First-principles data

* ZrAs in Fm-3m: DFT (r2SCAN) (remark: doubtful: it includes the strain energy of another functional's geometry) energy of formation -1.3 eV per atom
* CaZnO2 in R-3m: DFT-PBE (remark: doubtful: it includes the strain energy of another functional's geometry) energy of formation -2.1 eV per atom
* HfSiCSn in P3m1: vdW-DF-C09 (remark: doubtful: it includes the strain energy of another functional's geometry) energy of formation 0.4 eV per atom
* In3GaP4 in Cm: PET-MAD-S 1.6 (machine-learned potential) energy of formation -0.4 eV per atom
* BaCaW2S6 in P4/mmm: DFT-PBE energy of formation -1.0 eV per atom
* ZrWGe2 in Immm: DFT-PBEsol (remark: doubtful: it includes the strain energy of another functional's geometry) energy of formation -0.1 eV per atom
* FePtPdNi in Pmmm: DFT-PBEsol energy of formation -0.1 eV per atom
* GdTl3 in Pm-3m: DFT-PBE energy of formation -0.2 eV per atom [lab value: formation enthalpy -35.22 kcal/mol (AuCu3 type, 298 K, DTA)]
* Sr2LaNbO6 in P4/mmm: AM05 (remark: doubtful: it includes the strain energy of another functional's geometry) energy of formation -2.8 eV per atom
* GeV2C2Sn in P3m1: SCAN (remark: doubtful: it includes the strain energy of another functional's geometry) energy of formation 0.5 eV per atom
* CoNiGeSi in Pm: LAK (remark: doubtful: it includes the strain energy of another functional's geometry) energy of formation -0.1 eV per atom
* WTiO4 in Cmmm: DFT-PBE energy of formation -2.4 eV per atom
* Fe3Co4Pt in Cmmm: AM05 (remark: doubtful: it includes the strain energy of another functional's geometry) energy of formation 0.0 eV per atom
* ScGe2SbTe5 in P3m1: DFT (LDA) (remark: doubtful: it includes the strain energy of another functional's geometry) energy of formation -0.4 eV per atom
* Cr3Fe3Sn2 in P-6m2: revTPSS (remark: doubtful: it includes the strain energy of another functional's geometry) energy of formation 0.2 eV per atom
* In5AlAs4P2 in Pmm2: optB88-vdW energy of formation -0.3 eV per atom
* silver indium sulfide in Aem2: DFT-PBE (remark: doubtful: it relaxed to a cell whose proportions differ from the given one's by over 8%) energy of formation -0.4 eV per atom
* Hf2NbCr2N5 in R3m: r2SCAN+rVV10 (remark: doubtful: it includes the strain energy of another functional's geometry) energy of formation -1.3 eV per atom
* RuMo3Si8 in Cmmm: DFT-PBEsol energy of formation -0.2 eV per atom
* In2GaAlAs4 in P3m1: DFT (r2SCAN) (remark: doubtful: it includes the strain energy of another functional's geometry) energy of formation -0.4 eV per atom
* Ni6SbSe2 in I4mm: DFT-PBEsol energy of formation -0.2 eV per atom
* Mg2SSe in Cm: DFT-PBEsol energy of formation -1.3 eV per atom
* La2NiSiO6 in P4/mmm: DFT (r2SCAN) (remark: not the ground state; doubtful) energy of formation -2.9 eV per atom
* LiAg3O2 in Pn-3m: DFT (LDA) (remark: doubtful: it includes the strain energy of another functional's geometry) energy of formation -0.4 eV per atom
* In3GaAsBi3 in Pmm2: PET-OMat-S (machine-learned potential) energy of formation 0.0 eV per atom
* HfZr3N4 in C2/m: DFT-PBEsol energy of formation -2.0 eV per atom
* CoAgMgSb in Pmn2_1: MACE-MPA-0 (machine-learned potential) energy of formation 0.0 eV per atom
* Pb2ZrRuO6 in Amm2: DFT-PBEsol energy of formation -1.7 eV per atom
* Al5P4Bi in I-4: PET-OMat-S (machine-learned potential) energy of formation -0.4 eV per atom
* Fe7CoPdNi5 in P4mm: rSCAN (remark: doubtful: it includes the strain energy of another functional's geometry) energy of formation -0.1 eV per atom
* BaCaTi2O6 in Pmm2: DFT-PBEsol (remark: doubtful: it includes the strain energy of another functional's geometry) energy of formation -3.2 eV per atom
* Janus SnSSe: rev-vdW-DF2 energy of formation -0.4 eV per atom